Relaxed structures from a DFT study of interstitial C near the interface of SiO2 on 4H-SiC(1-100)

They can include metastable forms and reference structures, such as a clean host or a free molecule. Learned potentials proposed many of the starting structures, and made any amorphous part.

A periodic cell (C81H4O69Si112, charge -1, net moment 1 μB), relaxed in r2SCAN:
266
Lattice="12.3112 0 0 0 10.0772 0 -0.1149 0.7693 25.09" pbc="T T T"
Si 7.628 5.168 0.183
Si 4.533 5.282 0.178
C 7.767 7.073 0.202
C 1.492 7.18 0.237
C 4.609 7.195 0.155
H 3.034 10.03 0.174
Si 1.482 5.289 0.312
Si 10.751 5.143 0.354
C 10.748 7.035 0.377
Si 6.096 2.695 1.14
Si 3.029 2.784 1.123
C 9.153 4.541 1.129
C 6.079 4.58 1.05
Si 3.057 7.764 1.132
Si 6.166 7.775 1.055
Si 12.296 2.649 1.16
Si 9.184 2.697 1.229
C 12.302 4.535 1.173
C 3.036 4.677 1.184
Si 9.216 7.759 1.201
Si 12.285 7.759 1.19
C 3.042 9.632 1.198
C 12.235 9.637 1.194
C 6.167 9.658 1.16
C 9.191 9.654 1.181
Si 1.498 0.195 2.046
Si 4.591 0.205 2.025
C 1.529 2.088 2.031
C 4.551 2.104 2.005
Si 7.663 0.191 2.093
Si 10.723 0.186 2.099
C 7.63 2.088 2.068
C 10.743 2.081 2.072
Si 6.108 5.219 2.877
Si 9.177 5.212 2.919
Si 3.043 5.251 2.95
C 3.052 7.139 2.918
C 6.147 7.119 2.851
C 9.206 7.109 2.949
C 12.286 7.101 2.946
Si 12.281 5.2 2.951
Si 1.51 2.707 3.82
Si 4.565 2.711 3.804
Si 7.643 2.707 3.832
Si 10.738 2.703 3.839
C 1.508 4.597 3.842
C 4.582 4.602 3.805
C 7.639 4.595 3.801
C 10.724 4.591 3.816
Si 1.512 7.747 3.83
Si 7.661 7.737 3.815
Si 10.745 7.732 3.842
Si 4.6 7.754 3.786
C 1.497 9.636 3.822
C 4.591 9.642 3.804
C 7.662 9.625 3.846
C 10.732 9.621 3.854
Si 3.043 0.185 4.705
Si 6.117 0.188 4.713
Si 9.196 0.182 4.737
Si 12.276 0.185 4.727
C 3.039 2.082 4.703
C 6.103 2.082 4.696
C 9.19 2.079 4.711
C 12.278 2.082 4.711
Si 1.498 5.226 5.622
Si 4.579 5.227 5.588
Si 7.648 5.226 5.59
Si 10.729 5.223 5.602
C 1.506 7.121 5.609
C 4.591 7.124 5.571
C 7.659 7.118 5.588
C 10.74 7.115 5.611
Si 3.031 2.706 6.483
Si 6.105 2.705 6.472
Si 9.191 2.705 6.487
Si 12.268 2.705 6.492
C 3.043 4.597 6.497
C 6.109 4.592 6.467
C 9.191 4.595 6.479
C 12.26 4.595 6.499
Si 3.052 7.743 6.489
Si 6.125 7.746 6.478
Si 9.198 7.742 6.494
Si 12.274 7.742 6.509
C 3.038 9.631 6.48
C 6.119 9.633 6.481
C 9.2 9.63 6.502
C 12.273 9.631 6.498
C 4.569 2.08 7.347
C 1.49 2.081 7.369
C 7.646 2.08 7.354
C 10.728 2.086 7.376
Si 1.498 10.264 7.386
Si 4.577 10.262 7.366
Si 7.658 10.263 7.378
Si 10.738 10.264 7.396
Si 6.108 5.224 8.242
C 6.134 7.117 8.244
Si 3.042 5.222 8.291
Si 9.195 5.227 8.265
Si 12.254 5.224 8.289
C 3.056 7.118 8.271
C 9.199 7.119 8.267
C 12.267 7.118 8.289
Si 4.559 2.706 9.117
Si 7.641 2.706 9.128
C 7.642 4.594 9.1
C 4.582 9.619 9.126
C 7.665 9.632 9.147
Si 1.473 2.696 9.157
Si 10.724 2.709 9.163
C 1.48 4.587 9.155
C 4.595 4.595 9.174
C 10.712 4.603 9.204
Si 1.508 7.744 9.163
Si 4.614 7.735 9.152
Si 7.664 7.748 9.156
Si 10.722 7.744 9.187
C 1.493 9.63 9.159
C 10.74 9.629 9.169
C 3.028 2.059 9.982
C 6.088 2.069 9.969
C 9.174 2.078 10.01
Si 3.047 10.242 10.027
Si 6.111 10.262 10.005
Si 9.205 10.272 10.047
C 12.244 2.089 10.052
Si -0.04 10.268 10.084
Si 1.479 5.223 10.932
Si 7.638 5.233 10.851
C 1.518 7.122 10.934
C 4.662 7.114 10.935
C 7.674 7.132 10.94
Si 4.638 5.219 10.994
Si 10.715 5.25 11.022
C 10.707 7.141 10.99
Si 2.984 2.707 11.725
Si 6.05 2.677 11.723
Si 9.195 2.68 11.787
C 3.035 4.6 11.764
C 9.113 4.56 11.776
Si -0.033 7.747 11.819
Si 3.105 7.711 11.78
Si 6.168 7.802 11.842
C 3.073 9.579 11.789
C 6.124 9.675 11.774
C 9.213 9.688 11.834
Si 12.255 2.723 11.862
C 6.203 4.549 11.863
C -0.056 4.626 11.921
Si 9.176 7.814 11.871
C -0.037 9.606 11.881
C 1.481 2.03 12.618
C 7.594 2.112 12.617
C 4.516 2.101 12.651
C 10.706 2.072 12.687
Si 1.546 10.232 12.672
Si 4.576 10.283 12.675
Si 7.644 10.329 12.665
Si 10.761 10.286 12.794
O 8.692 4.952 13.151
O 3.286 6.955 13.238
O 12.249 7.061 13.305
Si 7.154 4.441 13.528
Si 3.019 5.356 13.455
O 6.399 7.495 13.476
O 8.986 7.565 13.507
Si 0.1 5.456 13.623
H 10.718 2.481 13.705
O 7.327 2.829 13.875
C 1.251 2.361 14.069
H 4.617 9.8 14.073
O 1.596 5.245 14.197
O 1.787 9.608 14.159
O 7.617 9.731 14.187
Si 4.006 2.809 14.278
O 4.078 4.466 14.303
Si 7.677 8.105 14.336
O 10.833 9.798 14.363
O 2.478 2.417 14.713
O 11.406 5.138 14.85
O 6.603 5.066 14.878
O 4.83 2.299 15.555
Si 1.845 8.992 15.638
O 2.886 7.733 15.767
O 7.704 7.847 15.935
Si 11.251 9.426 15.887
O 0.314 8.551 15.982
Si 11.477 4.719 16.406
Si 6.263 5.196 16.449
O 11.064 3.163 16.542
O 5.234 6.454 16.54
O 10.026 8.685 16.626
O 2.409 10.128 16.674
O 11.551 0.645 16.783
Si 4.086 7.532 16.854
Si 4.465 2.899 17.015
O 3.145 3.83 17.13
O 0.647 4.919 17.076
O 7.725 5.285 17.071
O 4.721 9.031 17.116
Si 8.566 8.375 17.241
O 5.667 3.937 17.292
O 10.387 5.556 17.258
Si 11.793 2.052 17.454
O 1.043 2.409 17.69
Si 3.678 10.171 17.689
Si 1.687 3.892 17.797
O 4.316 1.566 17.934
Si 8.964 5.578 18.02
O 7.827 9.66 17.966
O 3.327 7.109 18.232
O 8.719 7.174 18.362
O 11.148 2.122 18.936
O 8.94 4.402 19.16
O 3.213 9.624 19.151
O 1.898 4.302 19.355
Si 3.374 8.055 19.547
Si 8.064 10.229 19.498
O 9.638 9.827 19.631
O 7.934 1.814 19.777
O 4.85 7.835 20.161
Si 8.614 3.273 20.308
O 11.728 8.175 20.34
Si 11.346 2.168 20.533
O 2.123 7.658 20.467
O 7.06 9.345 20.483
Si 1.271 4.341 20.838
Si 10.714 9.393 20.75
O 0.26 3.093 21.026
O 0.455 5.746 21.007
Si 0.651 7.356 21.049
O 11.579 0.653 21.081
O 9.963 2.809 21.082
Si 6.147 8.101 21.077
O 6.96 6.698 21.24
O 7.825 4.192 21.433
O 2.485 4.162 21.934
O 9.709 8.981 21.942
Si 7.824 5.659 22.156
O 9.265 6.434 22.351
O 5.522 8.36 22.544
O 0.637 7.883 22.568
Si 9.4 7.901 23.069
O 2.942 8.962 23.114
Si 2.756 4.513 23.488
Si 1.409 8.784 23.644
Si 4.48 8.932 23.616
O 7.323 5.477 23.704
O 0.767 10.297 23.686
O 4.956 10.504 23.742
O 4.103 5.427 23.756
O 7.642 0.901 23.86
O 10.49 0.869 23.893
O 1.463 5.418 23.9
O 8.022 8.249 23.902
H 10.692 5.496 24.033
O 10.675 8.13 24.051
Si 11.982 1.032 24.566
Si 6.167 1.121 24.558
Si 9.066 1.205 24.605
O 2.866 3.264 24.563
O 5.957 2.732 24.747
O -0.093 2.652 24.767
O 9.076 2.828 24.816

A periodic cell (C81H4O69Si112, charge -2), relaxed in r2SCAN:
266
Lattice="12.3112 0 0 0 10.0772 0 -0.1149 0.7693 25.09" pbc="T T T"
Si 7.621 5.167 0.188
Si 4.524 5.278 0.182
C 7.764 7.068 0.201
C 1.49 7.178 0.236
C 4.606 7.193 0.153
H 3.025 10.033 0.174
Si 1.471 5.286 0.318
Si 10.738 5.138 0.356
C 10.746 7.031 0.375
C 6.066 4.577 1.044
Si 6.084 2.695 1.145
Si 3.018 2.782 1.131
C 9.143 4.538 1.127
Si 3.056 7.763 1.135
Si 6.166 7.773 1.057
Si 12.282 2.647 1.167
Si 9.174 2.697 1.238
C 12.29 4.531 1.172
C 3.026 4.674 1.18
Si 9.214 7.755 1.202
Si 12.281 7.756 1.193
C 3.034 9.632 1.197
C 12.226 9.634 1.194
C 6.16 9.656 1.159
C 9.184 9.651 1.181
Si 1.49 0.194 2.05
Si 4.584 0.203 2.029
C 1.516 2.087 2.037
C 4.539 2.103 2.011
Si 7.654 0.191 2.098
Si 10.716 0.183 2.105
C 7.618 2.088 2.075
C 10.73 2.079 2.081
C 6.152 7.119 2.847
Si 6.108 5.223 2.87
Si 9.169 5.212 2.917
Si 3.037 5.252 2.948
C 3.056 7.137 2.914
C 9.21 7.106 2.946
C 12.289 7.099 2.943
Si 12.277 5.201 2.952
Si 1.499 2.708 3.831
Si 4.554 2.712 3.813
Si 7.632 2.709 3.844
Si 10.725 2.705 3.85
C 1.503 4.596 3.84
C 4.578 4.602 3.802
C 7.632 4.594 3.799
C 10.718 4.591 3.817
Si 1.515 7.746 3.828
Si 7.665 7.736 3.812
Si 10.748 7.731 3.84
Si 4.603 7.755 3.784
C 1.492 9.634 3.822
C 4.586 9.641 3.803
C 7.658 9.624 3.846
C 10.729 9.619 3.854
Si 3.04 0.184 4.706
Si 6.112 0.188 4.714
Si 9.193 0.181 4.738
Si 12.271 0.185 4.728
C 3.026 2.08 4.709
C 6.089 2.08 4.702
C 9.177 2.078 4.718
C 12.265 2.081 4.718
Si 1.498 5.221 5.624
Si 4.581 5.224 5.589
Si 7.649 5.221 5.59
Si 10.73 5.221 5.605
C 1.514 7.117 5.604
C 4.6 7.121 5.567
C 7.667 7.115 5.583
C 10.748 7.112 5.607
Si 3.021 2.708 6.486
Si 6.096 2.706 6.475
Si 9.181 2.708 6.489
Si 12.26 2.708 6.495
C 3.044 4.596 6.498
C 6.11 4.591 6.469
C 9.191 4.594 6.482
C 12.261 4.594 6.503
Si -0.029 7.742 6.504
Si 3.06 7.743 6.483
Si 6.134 7.746 6.474
Si 9.204 7.743 6.489
C 3.04 9.631 6.48
C 6.119 9.633 6.482
C 9.201 9.63 6.502
C 12.274 9.631 6.498
C 1.48 2.081 7.38
C 4.558 2.081 7.356
C 7.636 2.079 7.361
C 10.719 2.086 7.384
Si 1.5 10.262 7.384
Si 4.576 10.262 7.365
Si 7.659 10.261 7.377
Si 10.737 10.265 7.393
Si 6.114 5.226 8.237
C 6.146 7.115 8.242
Si 3.049 5.226 8.284
Si 9.203 5.229 8.26
Si 12.26 5.227 8.284
C -0.032 7.117 8.286
C 3.069 7.118 8.267
C 9.212 7.118 8.264
Si 4.555 2.708 9.121
Si 7.638 2.707 9.129
C 7.648 4.594 9.103
Si 4.625 7.736 9.145
Si 7.674 7.75 9.147
C 4.588 9.617 9.128
C 7.672 9.632 9.149
Si 1.47 2.699 9.164
Si 10.72 2.711 9.166
C 1.487 4.587 9.158
C 4.6 4.596 9.176
C 10.719 4.603 9.208
Si 1.519 7.745 9.152
Si 10.733 7.745 9.178
C 1.5 9.63 9.161
C 10.747 9.63 9.169
C 3.022 2.058 9.99
C 6.084 2.068 9.973
C 9.17 2.079 10.016
Si 3.053 10.244 10.024
Si 6.118 10.261 10.002
Si 9.21 10.273 10.043
C 12.24 2.089 10.06
Si -0.033 10.269 10.079
Si 7.649 5.233 10.849
Si 1.489 5.219 10.928
C 1.53 7.12 10.93
C 4.672 7.113 10.935
C 7.686 7.132 10.938
Si 4.647 5.217 10.989
Si 10.722 5.249 11.02
C 10.72 7.141 10.988
Si 2.994 2.713 11.72
Si 6.054 2.679 11.716
Si 9.196 2.681 11.787
C 3.046 4.602 11.768
C 9.122 4.561 11.782
Si -0.02 7.748 11.809
Si 3.115 7.711 11.774
Si 6.179 7.802 11.835
C 3.082 9.583 11.793
C 6.135 9.674 11.776
C 9.223 9.687 11.833
Si 12.249 2.725 11.853
C -0.05 4.625 11.925
C 6.212 4.551 11.867
Si 9.188 7.814 11.864
C -0.028 9.607 11.883
C 1.483 2.042 12.634
C 7.595 2.112 12.621
C 4.522 2.1 12.652
C 10.707 2.071 12.693
Si 1.551 10.226 12.663
Si 4.589 10.28 12.672
Si 7.652 10.33 12.66
Si 10.766 10.284 12.788
O 8.702 4.949 13.163
O 3.282 6.956 13.242
O -0.042 7.068 13.305
Si 7.16 4.442 13.523
Si 3.023 5.357 13.451
O 6.412 7.493 13.474
O 9.002 7.565 13.506
Si 0.107 5.464 13.613
H 10.715 2.479 13.711
O 7.325 2.83 13.881
C 1.285 2.329 14.076
H 4.635 9.806 14.075
O 1.599 5.223 14.196
O 1.795 9.622 14.164
O 7.633 9.732 14.187
Si 4.029 2.812 14.265
O 4.076 4.467 14.318
Si 7.691 8.105 14.327
O 10.844 9.802 14.366
O 2.48 2.43 14.713
O 11.419 5.141 14.849
O 6.605 5.065 14.878
O 4.82 2.289 15.558
Si 1.853 8.998 15.635
O 2.893 7.739 15.768
O 7.716 7.844 15.93
Si 11.257 9.428 15.886
O 0.323 8.556 15.988
Si 11.481 4.722 16.402
Si 6.264 5.197 16.443
O 11.071 3.164 16.536
O 5.238 6.457 16.543
O 10.036 8.684 16.63
O 2.417 10.136 16.671
O 11.554 0.644 16.79
Si 4.09 7.535 16.854
Si 4.463 2.9 17.015
O 3.142 3.827 17.135
O 0.647 4.92 17.083
O 7.721 5.283 17.078
O 4.726 9.034 17.122
Si 8.572 8.375 17.235
O 5.664 3.938 17.286
O 10.386 5.554 17.253
Si 11.791 2.054 17.457
O 1.041 2.41 17.697
Si 3.681 10.174 17.692
Si 1.685 3.894 17.806
O 4.32 1.568 17.939
Si 8.965 5.578 18.019
O 7.831 9.659 17.962
O 3.325 7.112 18.228
O 8.724 7.174 18.359
O 11.14 2.132 18.935
O 3.208 9.627 19.149
O 8.945 4.399 19.157
O 1.899 4.303 19.362
Si 3.372 8.056 19.545
Si 8.065 10.228 19.497
O 9.639 9.829 19.629
O 7.932 1.814 19.77
O 4.852 7.84 20.147
Si 8.61 3.274 20.308
O 11.731 8.178 20.333
Si 11.34 2.169 20.533
O 2.122 7.655 20.46
O 7.059 9.345 20.478
Si 1.267 4.345 20.846
Si 10.713 9.392 20.751
O 0.252 3.098 21.021
O 0.45 5.75 21.002
O 11.58 0.654 21.072
O 9.956 2.806 21.082
Si 0.65 7.36 21.052
Si 6.143 8.101 21.077
O 6.95 6.695 21.229
O 7.816 4.195 21.423
O 2.476 4.161 21.939
O 9.709 8.975 21.937
Si 7.815 5.662 22.158
O 9.257 6.437 22.334
O 5.508 8.361 22.535
O 0.637 7.891 22.563
Si 9.395 7.897 23.07
O 2.938 8.967 23.112
Si 2.744 4.515 23.498
Si 4.476 8.932 23.622
O 7.31 5.479 23.697
Si 1.407 8.787 23.652
O 0.756 10.297 23.683
O 4.957 10.503 23.735
O 4.088 5.432 23.75
O 7.636 0.903 23.857
O 10.482 0.868 23.89
O 1.447 5.418 23.899
O 8.015 8.25 23.891
H 10.673 5.504 24.03
O 10.672 8.124 24.044
Si 11.972 1.03 24.573
Si 6.163 1.12 24.564
Si 9.059 1.203 24.612
O 2.854 3.262 24.565
O 5.948 2.729 24.749
O -0.105 2.65 24.771
O 9.067 2.825 24.822

A periodic cell (C81H4O69Si112, charge -1, net moment 1 μB), relaxed in r2SCAN:
266
Lattice="12.3112 0 0 0 10.0772 0 -0.1149 0.7693 25.09" pbc="T T T"
Si 7.658 5.167 0.185
Si 4.564 5.277 0.173
C 7.797 7.071 0.211
C 1.527 7.183 0.241
C 4.642 7.191 0.159
H 3.074 10.026 0.175
Si 1.515 5.292 0.316
Si 10.785 5.142 0.351
C 10.779 7.034 0.375
Si 6.133 2.691 1.139
Si 3.064 2.78 1.117
C 9.187 4.538 1.126
C 6.111 4.575 1.051
Si 3.093 7.76 1.136
Si 6.199 7.771 1.061
Si 0.021 2.649 1.159
Si 9.22 2.694 1.228
C 0.025 4.535 1.174
C 3.071 4.674 1.183
Si 0.006 7.758 1.188
Si 9.25 7.756 1.205
C 3.081 9.628 1.199
C 12.271 9.637 1.194
C 6.204 9.654 1.162
C 9.228 9.651 1.182
Si 1.536 0.191 2.044
Si 4.629 0.201 2.026
C 1.567 2.084 2.025
C 4.587 2.099 2.001
Si 7.701 0.186 2.095
Si 10.76 0.183 2.1
C 7.668 2.083 2.068
C 10.78 2.078 2.07
Si 6.147 5.213 2.879
Si 9.216 5.207 2.92
C 0.011 7.097 2.944
C 3.091 7.133 2.919
C 6.185 7.113 2.856
Si 0.008 5.197 2.952
Si 3.082 5.246 2.95
C 9.244 7.104 2.952
Si 1.553 2.701 3.814
Si 4.606 2.704 3.8
Si 7.685 2.7 3.832
Si 10.78 2.697 3.836
C 1.548 4.591 3.84
C 4.622 4.595 3.806
C 7.679 4.588 3.803
C 10.764 4.585 3.817
Si 1.55 7.741 3.828
Si 4.639 7.747 3.789
Si 7.699 7.73 3.819
Si 10.784 7.726 3.843
C 1.538 9.629 3.819
C 4.631 9.636 3.804
C 7.703 9.618 3.848
C 10.773 9.615 3.853
Si 0.008 0.177 4.725
Si 3.084 0.178 4.703
Si 6.158 0.181 4.716
Si 9.239 0.174 4.738
C 0.014 2.075 4.703
C 3.08 2.075 4.697
C 6.144 2.075 4.693
C 9.236 2.072 4.707
Si 1.541 5.218 5.621
Si 4.624 5.219 5.591
Si 7.692 5.217 5.595
Si 10.771 5.215 5.604
C 1.547 7.112 5.606
C 4.633 7.116 5.572
C 7.7 7.109 5.592
C 10.781 7.107 5.611
Si 0.009 2.695 6.482
Si 3.078 2.696 6.476
Si 6.153 2.694 6.471
Si 9.243 2.693 6.484
C -0.007 4.586 6.5
C 3.086 4.588 6.494
C 6.154 4.583 6.472
C 9.238 4.584 6.484
Si 0.005 7.732 6.508
Si 3.093 7.734 6.486
Si 6.166 7.737 6.483
Si 9.241 7.732 6.499
C 0.008 9.619 6.495
C 3.082 9.621 6.477
C 6.163 9.624 6.483
C 9.246 9.62 6.502
C 4.61 2.071 7.338
C 7.699 2.07 7.338
C 1.541 2.069 7.365
C 10.792 2.073 7.36
Si 1.545 10.252 7.381
Si 4.62 10.253 7.366
Si 7.705 10.254 7.38
Si 10.787 10.251 7.395
C 6.173 7.106 8.248
Si -0.018 5.212 8.295
Si 3.089 5.213 8.289
Si 6.157 5.211 8.252
Si 9.237 5.213 8.277
C -0.002 7.104 8.288
C 3.094 7.108 8.267
C 9.242 7.106 8.269
Si 1.536 2.683 9.148
Si 4.617 2.695 9.11
Si 7.709 2.687 9.116
Si 10.785 2.695 9.146
C 7.692 4.581 9.115
C 4.626 9.612 9.126
C 7.713 9.619 9.146
C 1.525 4.574 9.154
C 4.636 4.585 9.172
C 10.757 4.587 9.218
Si 1.549 7.73 9.157
Si 4.65 7.726 9.152
Si 7.706 7.736 9.161
Si 10.764 7.724 9.193
C 1.542 9.617 9.158
C 10.791 9.61 9.166
C 6.144 2.068 9.929
C 3.08 2.051 9.994
C 9.265 2.057 9.957
Si 3.097 10.23 10.028
Si 6.167 10.266 10.008
C 0.009 2.073 10.06
Si 0.005 10.245 10.075
Si 9.253 10.257 10.052
Si 1.522 5.212 10.925
Si 7.674 5.215 10.885
C 1.552 7.107 10.93
C 4.681 7.1 10.932
C 7.705 7.115 10.935
Si 4.684 5.201 10.991
C 10.744 7.105 10.999
Si 10.729 5.212 11.055
Si 6.216 2.636 11.707
Si 3.096 2.695 11.745
Si 9.203 2.612 11.759
C 9.129 4.499 11.822
C 3.067 4.574 11.761
Si 0.001 7.724 11.811
Si 3.136 7.692 11.786
Si 6.194 7.8 11.824
C 3.108 9.576 11.81
C 9.274 9.631 11.828
C 6.16 9.652 11.756
Si -0.029 2.704 11.851
C 6.233 4.542 11.871
C -0.008 4.602 11.927
Si 9.203 7.779 11.877
C 0.008 9.588 11.877
C 7.702 2.009 12.46
C 1.568 2.021 12.643
C 4.619 2.085 12.587
Si 7.702 10.343 12.638
C 10.761 2.042 12.662
Si 1.581 10.19 12.678
Si 4.651 10.275 12.671
Si 10.778 10.256 12.777
O 8.69 4.712 13.229
O 3.268 6.923 13.242
O -0.005 7.053 13.314
O 6.368 7.507 13.447
Si 3.049 5.313 13.454
O 8.971 7.464 13.498
Si 7.087 4.425 13.62
Si 0.131 5.453 13.621
H 10.687 2.455 13.677
C 1.61 2.476 14.037
O 7.668 9.673 14.147
H 4.665 9.813 14.075
Si 4.79 2.953 14.179
O 1.62 5.166 14.202
O 1.728 9.707 14.214
O 4.182 4.503 14.274
Si 7.664 8.052 14.322
O 6.374 3.158 14.425
O 10.838 9.813 14.361
O 11.412 5.06 14.8
O 0.836 2.354 14.932
O 6.881 5.435 14.898
O 4.117 2.169 15.418
Si 1.749 9.035 15.675
O 2.796 7.795 15.754
O 7.662 7.85 15.941
Si 11.187 9.443 15.899
O 0.234 8.549 15.986
Si 6.142 5.292 16.345
Si 11.27 4.706 16.37
O 5.117 6.551 16.429
O 10.916 3.139 16.543
O 9.968 8.702 16.626
O 11.497 0.652 16.811
Si 4.108 2.957 16.839
Si 4.013 7.633 16.82
O 2.247 10.155 16.752
O 5.378 3.941 16.853
O 2.85 3.949 17.022
O 10.034 5.516 17.009
O 4.617 9.15 17.073
O 0.355 4.981 17.186
Si 8.51 8.389 17.239
O 7.335 5.287 17.41
Si 11.655 2.066 17.496
Si 3.566 10.257 17.701
O 0.878 2.481 17.802
Si 1.472 3.986 17.837
O 4.101 1.703 17.884
Si 8.772 5.58 18.024
O 7.79 9.683 17.971
O 3.299 7.199 18.218
O 8.671 7.19 18.362
O 10.985 2.127 18.965
O 8.958 4.414 19.166
O 3.208 9.694 19.188
O 1.832 4.402 19.362
Si 8.046 10.247 19.5
Si 3.359 8.113 19.552
O 9.613 9.823 19.633
O 7.924 1.831 19.782
O 4.832 7.868 20.165
Si 8.596 3.292 20.316
O 11.718 8.201 20.355
O 2.106 7.687 20.46
O 7.045 9.368 20.489
Si 11.288 2.193 20.55
Si 10.693 9.412 20.756
Si 1.231 4.378 20.858
O 0.217 3.124 20.993
O 11.551 0.679 21.084
O 9.923 2.836 21.138
O 0.427 5.781 21.06
Si 0.642 7.389 21.064
Si 6.142 8.116 21.072
O 6.958 6.715 21.227
O 7.79 4.215 21.423
O 2.46 4.164 21.932
O 9.698 9.001 21.955
Si 7.818 5.679 22.15
O 9.264 6.446 22.343
O 5.54 8.356 22.55
O 0.648 7.917 22.58
Si 9.406 7.906 23.071
O 2.972 8.965 23.118
Si 2.771 4.515 23.482
Si 4.508 8.933 23.625
O 4.123 5.425 23.748
O 7.333 5.492 23.703
Si 1.442 8.797 23.653
O 0.811 10.314 23.692
O 4.989 10.503 23.748
O 7.678 0.898 23.861
O 10.528 0.869 23.895
O 1.486 5.426 23.903
O 8.033 8.252 23.913
H 10.726 5.497 24.029
O 10.686 8.128 24.047
Si 12.017 1.038 24.569
Si 6.204 1.118 24.56
Si 9.102 1.202 24.605
O 2.891 3.265 24.556
O 5.995 2.729 24.747
O -0.06 2.658 24.765
O 9.111 2.825 24.815
